{"formula": "RuCp2 adsorbed on α-cristobalite SiO2(101) with 4.9 F per nm²", "case": "coverage 0.61 per nm², intact", "xc": "r²SCAN+rVV10", "substrate deformation energy E_def,sub [eV]": 0.01, "energy cost of distorting the adsorbate from its free geometry to its adsorbed geometry [eV]": 0.00, "ΔE_int of the deformed adsorbate and slab [eV]": -0.48, "non-local van der Waals contribution to the adsorption energy [eV]": -0.36}
{"formula": "amorphous multicomponent oxide with In, Ga and Zn cations in a mole ratio of 5:1:3", "case": "O atom (bonded to 1 Ga and 2 Zn at 1.82 to 1.95 Å), defect-free, quenched sample 3", "xc": "HSE06 on r²SCAN geometries", "remark": "such values missed their lab check; a learned potential made the glass", "NQCC C_Q for ¹⁷O [MHz]": -3.32}
{"formula": "polar orthorhombic Hf₀.₅Zr₀.₅O₂ (space group 29) with cation-site Sc at 6.25% and compensating O vacancies on 1.56% of the O sublattice", "case": "(001) film at -3% biaxial strain, one quasi-random Hf15Zr15Sc2O63 cell, uniform polarization reversal with oxygen crossing the cation planes, through Pbcm", "xc": "PBEsol", "remark": "not checked against measurements", "energy barrier to polarisation reversal, ΔEb [meV per formula unit]": 105.5, "energy of the polarization-reversed state with respect to the starting state, for a fixed dopant arrangement [meV per formula unit]": 2.2, "half the switched polarization along c [μC/cm2]": 65.5}
{"formula": "HfCuSi₂", "sg": "P4/nmm", "case": "r2SCAN structure", "xc": "PBEsol + Boltzmann transport with a constant mean free path", "remark": "not checked against measurements", "relative resistivity change in a transverse magnetic field (orbital effect, averaged over three axes, B times mean free path of 100 T nm) [%]": 2.0, "relative resistivity change in a transverse magnetic field (orbital effect, averaged over three axes, B times mean free path of 1000 T nm) [%]": 52, "ordinary (orbital) longitudinal magnetoresistance averaged over three axes at a field–mean-free-path product of 100 T nm [%]": 1.1, "ordinary (orbital) longitudinal magnetoresistance averaged over three axes at a field–mean-free-path product of 1000 T nm [%]": 18}
{"formula": "gas-phase dissociative electron attachment e⁻ + SiMe(OEt)3 → SiMe(OEt)2⁻ + OEt", "xc": "r²SCAN-D4//ωB97X-D3(BJ)", "remark": "not checked against measurements; a structure keeps a stray imaginary mode", "thermodynamic threshold (T = 0 K) [eV]": 3.89}
{"formula": "amorphous multicomponent oxide with In, Ga and Zn cations in a mole ratio of 1:2:1", "case": "H atom (neighbours In at 1.79 Å (which has 5 O), Ga at 2.02 Å (5 O), Zn at 2.04 Å (4 O); nearest O at 2.37 and 2.41 Å) at an O vacancy holding one H (charge 0; as H on metal; the missing O was bonded to 1 In and 2 Ga; nearest metals In at 1.5 Å, Ga at 1.8 Å, Zn at 2.3 Å, Ga at 2.8 Å and Zn at 3.7 Å)", "xc": "LAK on r²SCAN geometries", "remark": "a learned potential made the glass; this form is never the stable one in HSE06", "s-orbital spin population in the atom's PAW sphere [electrons]": 0.005}
{"formula": "O substituting for one Ni atom at a depth of 4.3 Å in Al-terminated NiAl(100)", "case": "O relaxes off the site", "xc": "BEEF-vdW on rescaled rev-vdW-DF2 geometries", "remark": "the same calculation in rev-vdW-DF2 missed its lab check on pure metals; the clean slab may be magnetic", "O-for-Ni replacement energy (reservoirs: gaseous H₂O minus H₂, ferromagnetic bulk Ni) [eV]": 1.33}
{"formula": "the aqueous oxidation of the Ge-H bond of Ge(OH)3-H by peracetic acid", "case": "3 further explicit waters, etchant at 1 mol/L, multistep oxidation", "xc": "r²SCAN-D4/SMD//B3LYP-D4", "remark": "this method missed its lab check; the change with temperature is unreliable; B3LYP-D4 and ωB97M-V disagree, so the saddle may be misplaced; ωB97M-V's barriers for Ge and SiGe are far above those from measured etch rates", "log10 k (Eyring, per bond, k in s⁻¹, 80 °C, 1 M etchant)": 0.2}
{"formula": "the reaction Ru(cymene)(chd)* → Ru(cyclo[C(C(CH3)2)CHCHC(CH3)CHCH])(chd)* + H* on Ru(0001) precovered with 5.0 H per nm²", "case": "1.59 nm² cell, chd: 1,3-cyclohexadiene, cymene: p-cymene", "xc": "RPBE//rev-vdW-DF2", "remark": "the search may have missed a lower arrangement of the layer", "ΔΔE_TS (covered − clean, each vs. gas phase) [eV]": 0.19}
{"formula": "Ga-atom interstitial in amorphous SiCN:H film material with hydrogen concentration of 39 at.%", "case": "charge +2, mean over cells' lowest sites", "xc": "r2SCAN", "remark": "the glass is a bond-switching model; charge or spin leaves the guest in some cells", "Bader charge on the Ga atom [e]": 0.94, "total magnetic moment [μB]": 1}
{"formula": "hydroxylated m-HfO₂(1̄11) with terminal and bridging OH coverages of 2.3 and 2.3 nm⁻²", "case": "Cl atom (bonded to H, and to Hf of the surface; donating an H bond to O) of intact adsorbed HCl, coverage 0.76 per nm²", "xc": "r²SCAN on r²SCAN+rVV10 geometries", "remark": "at best metastable, as a reacted form is lower", "ground-state Bader charge of Cl [e]": -0.43, "Bader charge on core-ionised Cl, counting the hole's positive charge [e]": 0.18, "adsorbate Bader electron gain in the core-hole state (overstates charge transfer)": 0.19}
{"formula": "hydroxylated β-Ga2O3(010), with 5.8 terminal OH and 5.8 bridging OH per nm²", "case": "surface O atom (bonded to H and Ga, and to Hf of the adsorbate; 0.3 Å below the adsorbate-free surface's top heavy atom; one of 2 alike) beside the adsorbed product of the step O-H* + Hf(NEtMe)4 → O-Hf(NEtMe)3* + HNEtMe, coverage 0.73 per nm²", "xc": "HSE06 ΔSCF on r²SCAN+rVV10 geometries", "remark": "its lab check passed, but had no case like this; the product may have lower forms", "O 1s binding energy (referenced to the vacuum level of the adsorbate-free surface, calibrated to one measured line) [eV]": 536.70, "O 1s CLS relative to the substrate component [eV]": 0.95}
{"formula": "ligand redistribution TaI₅(g) + Al(C₂H₅)₃(g) → Ta(C₂H₅)I₄(g) + Al(C₂H₅)₂I(g)", "xc": "transition-state theory with Eckart tunneling on PW6B95-D3(BJ)//ωB97X-D3(BJ)", "remark": "not checked against measurements; overstated, as the saddle lies below the reactants", "log10(k∞/cm³ molecule⁻¹ s⁻¹) at 100 °C": -10.2, "log10(k∞/cm³ molecule⁻¹ s⁻¹) at 200 °C": -11.5, "log10(k∞/cm³ molecule⁻¹ s⁻¹) at 300 °C": -12.3, "log10(k∞/cm³ molecule⁻¹ s⁻¹) at 400 °C": -12.9}
{"formula": "GaAs", "sg": "F4̄3m", "case": "C substituting for Ga at the Ga core of a 30° Shockley partial, Burgers vector 1/6⟨112⟩, line along ⟨110⟩, glide plane (111), core structure: glide set, with its core atoms paired along the line, one defect per 16.0 Å of line", "xc": "HSE06 on r²SCAN geometries", "remark": "the same calculation in r2SCAN missed its lab check in Si; includes the potential of a charged line, which depends on the cell", "dislocation binding energy of the defect with charge +1, positive if attractive [eV]": 1.35}
{"formula": "wurtzite AlN with 4.17% Mg on the cation sublattice and 4.17% O on the anion sublattice", "case": "stress-free, one quasi-random Al46Mg2N46O2 cell", "xc": "r²SCAN+rVV10", "average Born effective charge of Al perpendicular to the c axis [e]": 2.53, "mean c-axis Born effective charge of Al [e]": 2.68, "average Born effective charge of Mg perpendicular to the c axis [e]": 1.86, "mean c-axis Born effective charge of Mg [e]": 2.06, "average Born effective charge of N perpendicular to the c axis [e]": -2.51, "mean c-axis Born effective charge of N [e]": -2.66}
{"formula": "H/Si(001)-(2×1) (fully covered apart from the reacting sites)", "case": "band of the skeletal bend at B bonded to two Cl and Si (mixed with the skeletal bend at Si bonded to B and three Si; motion of the slab's own bonds; one mode per cell) at the reacting site after the step BCl3(g) → BCl2* + Cl* (at the two atoms of one dimer (bare Si and bare Si)), 2.4 nm² cell", "xc": "r²SCAN+rVV10", "remark": "the product may have lower forms", "relative contribution of the named vibration to the band [%]": 36}
{"formula": "the reaction BO* → B* + O* on Si-terminated C54-TiSi2(111)", "xc": "harmonic transition-state theory on r²SCAN+rVV10//rev-vdW-DF2", "remark": "the same calculation in rev-vdW-DF2 missed its lab check on barriers; the surface itself rearranges", "log10 of the forward rate coefficient in s⁻¹ at 200 °C": 0.4, "log10 of the forward rate coefficient in s⁻¹ at 300 °C": 2.3, "log10 of the forward rate coefficient in s⁻¹ at 400 °C": 3.7, "log10 of the reverse rate constant in s⁻¹ at 300 °C, per site at unit coverages": -0.1}
{"formula": "ferroelectric orthorhombic ZrO₂", "case": "carbon at an interstitial site, with the pure elements as reservoirs", "xc": "rev-vdW-DF2 with HSE06 band edges", "remark": "a lower state may be missing; not checked against measurements", "defect formation energy with EF halfway between the VBM and CBM [eV]": 4.86, "favored charge state for the Fermi level at the gap center [e]": 2}
{"formula": "gaseous FeI2", "case": "name: iron diiodide", "xc": "binary-encounter-Bethe (BEB) theory on Hartree-Fock orbitals with an ωB97M-V threshold", "remark": "not checked against measurements; its ionization threshold is unsure; Hartree-Fock's electronic state may differ from DFT's", "total electron ionization (EI) cross-section maximum [Å²]": 13.5, "energy of the electron-impact ionisation cross-section maximum [eV]": 56}
{"formula": "HCl on the hydroxylated (111) surface of cubic bixbyite In₂O₃, 3.4 bridging OH nm⁻²", "case": "coverage 0.56 per nm², reacted: split into Cl (on In) and H (on O), 1 Cl-H bond opened", "xc": "r²SCAN+rVV10", "remark": "not checked against measurements; other products may be lower", "energy change on reactive adsorption of the gas-phase molecule (negative if exothermic) [eV]": -2.00}
{"formula": "pristine W(110)", "case": "reaction C2H5O* + H2O → EtOH + OH* at a full inhibitor layer of ethanol (bound by EtOH → C2H5O* + ½ H2; 6.7 per nm²), 1.48 nm² cell", "xc": "r²SCAN+rVV10", "dTS(H–O) of the bond formed in the reaction [angstrom]": 1.28, "dTS(O–H) of the bond cleaved in the reaction [angstrom]": 1.12, "O-W interatomic distance at the TS geometry (shorter of two bonds broken in the reaction) [angstrom]": 2.10, "longer of the two scissile O–W bond lengths in the TS geometry [angstrom]": 3.29, "lower bound on ν_imag of the transition state [cm-1]": 190, "ΔE_ZPE of the transition state with respect to the isolated reactants [eV]": 0.04}
{"formula": "Lu₃NiGa₅", "sg": "P6̄2m", "case": "r2SCAN structure", "xc": "r²SCAN + Boltzmann transport with a constant mean free path", "remark": "not checked against measurements", "relative resistivity change in a transverse magnetic field (orbital effect, averaged over three axes, B times mean free path of 100 T nm) [%]": 2.5, "relative resistivity change in a transverse magnetic field (orbital effect, averaged over three axes, B times mean free path of 1000 T nm) [%]": 70, "ordinary (orbital) longitudinal magnetoresistance averaged over three axes at a field–mean-free-path product of 100 T nm [%]": 0.99, "ordinary (orbital) longitudinal magnetoresistance averaged over three axes at a field–mean-free-path product of 1000 T nm [%]": 18}
{"formula": "the gas-phase dissociative electron attachment e⁻ + AlH(OtBu) → Al(OtBu) + H⁻", "xc": "ωB97M-V//ωB97X-D3(BJ)", "remark": "not checked against measurements", "thermodynamic threshold (T = 0 K) [eV]": 0.52}
{"formula": "Ge (Fd-3m) with In on 1.85% of the Ge sites (8.1×10²⁰ cm⁻³)", "case": "periodic array of neutral dopants, at the undoped r2SCAN lattice, no spin-orbit coupling, conduction band edge taken at L", "xc": "r2SCAN", "remark": "not checked against measurements", "number of free holes per dopant atom": 1}
{"formula": "3C-SiC", "sg": "F-43m", "case": "Al on C's site, charge +1, 2 unpaired electrons, no free-carrier scattering, 1e20 defects/cm³", "xc": "HSE06 (partly with r²SCAN force constants) + T-matrix and Boltzmann transport", "remark": "the same calculation in r2SCAN missed its lab check on dopants that give free carriers; the defect's scattering is probably a little low; leaves out scattering by the defect's spin or reorientation; rough, as its electronic state depends on the k-points", "mean defect-induced phonon scattering rate at 2 THz [ns⁻¹]": 0.80, "mean defect-induced phonon scattering rate at 3 THz [ns⁻¹]": 5.6, "mean defect-induced phonon scattering rate at 4 THz [ns⁻¹]": 43, "mean defect-induced phonon scattering rate at 6 THz [ns⁻¹]": 330, "mean defect-induced phonon scattering rate at 8 THz [ns⁻¹]": 240, "mean defect-induced phonon scattering rate at 12 THz [ns⁻¹]": 150}
{"formula": "Ge-doped antipolar orthorhombic Pbca ZrO₂ with 9.38% of the cation sites occupied by Ge", "case": "stress-free, one quasi-random Zr29Ge3O64 cell", "xc": "LDA", "remark": "not checked against measurements", "shortest cell edge in the pseudocubic setting [angstrom]": 4.965, "intermediate-length cell edge in the pseudocubic setting [angstrom]": 5.020, "longest pseudocubic lattice parameter [angstrom]": 5.178}
{"formula": "wurtzite AlN", "sg": "P63mc", "case": "interstitial N, charge +1, spin 1, about Cs symmetry, nucleus: Al with 4 N at 1.84 to 1.89 Å, 1.89 Å from the atom with the most spin, mean of 2 alike", "xc": "HSE06", "remark": "the isotropic part lacks core polarization", "a_iso(²⁷Al) [MHz]": 21.4, "axial part b of the aluminum-27 hyperfine interaction (A∥ = A_iso + 2b) [MHz]": 4.43}
{"formula": "substitutional N on the O site in amorphous In-Ga-O (In:Ga = 1:5)", "case": "at an O site originally bonded to Ga at 1.89 Å, Ga at 1.93 Å, Ga at 2.06 Å, Ga at 2.28 Å", "xc": "HISS", "remark": "a learned potential made the glass; not checked against measurements, and a related check on crystals missed; a single hole may be bound too weakly; one site in one model; includes a lasting rearrangement of the glass", "(+/0) level's depth below the conduction band minimum [eV]": 2.20, "(+/0) level relative to the valence band maximum [eV]": 1.97}
{"formula": "InGaZnO₄ quenched into the amorphous state at 270 K ps⁻¹", "case": "Zn atom (bonded to 4 O; to 5 O without the defect; 2.27 Å from the defect) at an O vacancy holding two H (charge +2; as one H on metal and a hydroxyl; the missing O was bonded to 1 In, 1 Ga and 2 Zn; nearest metals Ga at 1.8 Å, Zn at 2.1 Å, In at 2.3 Å, Zn at 2.5 Å and Zn at 3.3 Å)", "xc": "r2SCAN", "remark": "such values missed their lab check; a learned potential made the glass", "QCC C_Q for Zn-67 [MHz]": -23.9, "EFG tensor asymmetry": 0.52}
{"formula": "the aqueous cleavage of the Ge-N bond of Ge(OH)3-NHGe(OH)3 (a cluster model of the oxidised surface of a nitride of Ge) by H2O2 (keeping its O-O bond)", "case": "3 further explicit waters, etchant at 1 mol/L, associative path", "xc": "ωB97M-V/C-PCM//B3LYP-D4", "remark": "this method missed its lab check", "ΔG‡(25 °C, largest rise from reactants or any earlier minimum) [kJ/mol]": 62.9, "log10 k (Eyring, per bond, k in s⁻¹, 25 °C, 1 M etchant)": 1.8}
{"formula": "amorphous In-Ga mixed oxide with a molar In-to-Ga ratio of 1:1", "case": "O atom (of a hydroxyl; neighbours Ga at 2.04 Å (which has 5 O), In at 2.09 Å (6 O); H at 0.982 Å; 0.98 Å from the defect) at interstitial H (charge +1; as a hydroxyl; nearest metals In at 2.7 Å, Ga at 2.7 Å, In at 2.7 Å, Ga at 2.8 Å and In at 2.9 Å)", "xc": "r²SCAN with half a core hole", "remark": "such values missed their lab check; a learned potential made the glass; includes a lasting rearrangement of the glass", "E_onset(with defect) − E_onset(without defect) for the same atom's O K-edge absorption [eV]": 1.06, "O K-edge XAS centroid shift vs. the same atom in the defect-free structure [eV]": 1.29}
{"formula": "aqueous cleavage of the Si-Si bond of SiH2(OH)-SiH2CH3 (a cluster model of carbon-doped silicon) by HF", "case": "3 further explicit waters, etchant at 1 mol/L, associative path", "xc": "PBE0-D3(BJ)/SMD//B3LYP-D4", "remark": "this method missed its lab check", "ΔG(separated reactants → reactant complex) at 25 °C [kJ/mol]": 15.8, "ΔG of the adduct intermediate with respect to the separate reactants at 25 °C [kJ/mol]": 62.2, "Gibbs free energy of TS2 (Si–Si cleavage and H transfer) relative to the separated reactants at 25 °C [kJ/mol]": 102.9, "free energy of the product complex with respect to the isolated reactants at 25 °C [kJ/mol]": -83.2}